Calculations on Ba4TiAs4 (P-43n, no. 218) with HSE06 yield a theoretical VBM–CBM gap of 1.64 eV.
With HSE06, we obtain for BaTe3 (P-421m, no. 113) a theoretical VBM–CBM gap of 1.52 eV.
With HSE06, we obtain for ReTe2Cl12 (P-1) a theoretical VBM–CBM gap of 2.54 eV.
With HSE06, we obtain for Zn2SiO4-II a theoretical VBM–CBM gap of 4.69 eV. In the lab, Zn2SiO4 (willemite, R-3) shows a band gap of 5.4 eV.
Calculations on BaTi5Al3 (P21/c, no. 14) with r2SCAN yield a theoretical VBM–CBM gap of 0.00 eV.
Calculations on V3PdSb3 (P21, no. 4) with r2SCAN+rVV10 yield a theoretical VBM–CBM gap of 0.00 eV.
With r2SCAN, we obtain for Mn3GaSiTe6 (P31c, no. 159) a theoretical VBM–CBM gap of 0.00 eV.
Calculations on YCo10Al2 (Immm) with r2SCAN yield a theoretical VBM–CBM gap of 0.00 eV.